La₂SF₄ in R3̄m, no. 166 by r2SCAN, with faces that a learned potential relaxed and DFT didn't → E_f (5 nm NP, from slabs relaxed by MLIP, not DFT) -3.951 eV/atom
La₂O₂(CN₂) (lanthanum dioxymonocyanamide) in Fmmm, no. 69 by r2SCAN, with faces that a learned potential relaxed and DFT didn't → E_f (5 nm NP, from slabs relaxed by MLIP, not DFT) -2.160 eV/atom
SnPd₆Ca in P4/mmm, no. 123 by r2SCAN, with faces that a learned potential relaxed and DFT didn't → E_f (5 nm NP, from slabs relaxed by MLIP, not DFT) -0.299 eV/atom
Ni₂PrP₂ in I4/mmm, no. 139 by r2SCAN, with faces that a learned potential relaxed and DFT didn't → E_f (5 nm NP, from slabs relaxed by MLIP, not DFT) -0.865 eV/atom
ZnO (zinc oxide) in P4₂/mnm, no. 136 by r2SCAN, with faces that a learned potential relaxed and DFT didn't → E_f (5 nm NP, from slabs relaxed by MLIP, not DFT) -1.488 eV/atom
GaSrSiH in P3m1, no. 156, face: (0 0 1) by r2SCAN, with faces that a learned potential relaxed and DFT didn't → E_f (5 nm NP, from slabs relaxed by MLIP, not DFT) -0.365 eV/atom
Sm2O3 in Cmc21 by r2SCAN, with faces that a learned potential relaxed and DFT didn't → E_f (5 nm NP, from slabs relaxed by MLIP, not DFT) -3.542 eV/atom
SnPbRbTe₂Cl in Pmn2₁, no. 31 by HSE06, with faces that a learned potential relaxed and DFT didn't → E_f (5 nm NP, from slabs relaxed by MLIP, not DFT) -0.826 eV/atom
Tl2PtF6 in P-3m1 by r2SCAN, with faces that a learned potential relaxed and DFT didn't → E_f (5 nm NP, from slabs relaxed by MLIP, not DFT) -1.828 eV/atom
TmS₂ (thulium disulfide) in P2₁/c, no. 14 by r2SCAN, with faces that a learned potential relaxed and DFT didn't → E_f (5 nm NP, from slabs relaxed by MLIP, not DFT) -1.825 eV/atom
CaAl2Si2-type BaCd2As2 in P-3m1, face: (0 0 1) by r2SCAN+rVV10, with faces that a learned potential relaxed and DFT didn't → E_f (5 nm NP, from slabs relaxed by MLIP, not DFT) -0.673 eV/atom
alpha-magnesium bismuthide, face: (0 0 1) by r2SCAN, with faces that a learned potential relaxed and DFT didn't → E_f (5 nm NP, from slabs relaxed by MLIP, not DFT) -0.202 eV/atom
AlEuF₅ in C2/m, no. 12 by r2SCAN, with faces that a learned potential relaxed and DFT didn't → E_f (5 nm NP, from slabs relaxed by MLIP, not DFT) -3.884 eV/atom
Gd₂O₂ClF in Amm2, no. 38 by r2SCAN, with faces that a learned potential relaxed and DFT didn't → E_f (5 nm NP, from slabs relaxed by MLIP, not DFT) -3.615 eV/atom
Si₂CN₄ in Aea2, no. 41 by r2SCAN, with faces that a learned potential relaxed and DFT didn't → E_f (5 nm NP, from slabs relaxed by MLIP, not DFT) -0.571 eV/atom
Nd2Ni2In in Cmmm, face: (0 1 0) by r2SCAN, with faces that a learned potential relaxed and DFT didn't → E_f (5 nm NP, from slabs relaxed by MLIP, not DFT) -0.234 eV/atom